First-principles data

r2SCAN gives ScHf4Rh5 (space group P4/mmm) an E_form of -0.93 eV/atom.

r2SCAN gives AlTiSiN (space group P63mc) an E_form of -0.42 eV/atom.

r²SCAN-L gives V3CrMoAl (space group I4/mmm, No. 139) (remark: doubtful: it includes the strain energy of another functional's geometry) an E_form of -0.13 eV/atom.

r²SCAN+D4 predicts that SiTe (space group Cmc21, No. 36) has an E_form of -0.02 eV/atom.

PBEsol gives Na2LiBa3SbBi2 (space group Amm2) an E_form of -0.83 eV/atom.

SCAN+rVV10 gives ordered Hf0.2Zr0.8Se2 (space group C2/m, No. 12) (remark: doubtful: it includes the strain energy of another functional's geometry) an E_form of -1.51 eV/atom.

optB86b-vdW predicts that RuRh2Pt (space group I4/mmm, No. 139) (remark: doubtful: it includes the strain energy of another functional's geometry) has an E_form of -0.01 eV/atom.

SOGGA gives In6AlAs6Sb (space group R3m, No. 160) an E_form of -0.13 eV/atom.

r²SCAN+rVV10 predicts that Pt2NiAl3 (space group R3m, No. 160) has an E_form of -0.67 eV/atom.

SevenNet-0 (machine-learned potential) gives Ru2CoCuAl2 (space group P4/mmm, No. 123) an E_form of -0.29 eV/atom.

r2SCAN gives K4TlInCl6 (space group C2/m, No. 12) an E_form of -1.84 eV/atom.

PET-OMAD-S (machine-learned potential) predicts that GaGe3C3N (space group Pm, No. 6) has an E_form of 0.16 eV/atom.

HSE06 predicts that KTlO (space group C2/m, No. 12) has an E_form of -0.95 eV/atom.

HSE06 predicts that Ni8ZnSi2 (space group Immm, No. 71) (remark: doubtful: it includes the strain energy of another functional's geometry) has an E_form of -0.30 eV/atom.

OFR2 predicts that Y7Pt2Se2 (space group Imm2, No. 44) (remark: doubtful: it includes the strain energy of another functional's geometry) has an E_form of -1.21 eV/atom.

r2SCAN predicts that In2Cu2Hf2SeS5 (space group Pm, No. 6) has an E_form of -1.07 eV/atom.